Formula; Case; Functional; Remark; Electric displacement field in the film's middle [μC/cm²]
short-circuited Pt/o-Hf0.5Zr0.5O2/Pt heterostructure (polar Pca2_1 phase, all layers (111)-oriented); 6 cation planes thick, ordered alloy, fcc Pt strained to fit the film, abrupt single-domain model, polarization counted from cubic fluorite, with Si in place of all the outermost cations at its top interface, polarized toward the top interface; r²SCAN+rVV10; "not checked against measurements; an electrode reconstructed; rough, as the potential in the film isn't linear"; 26.4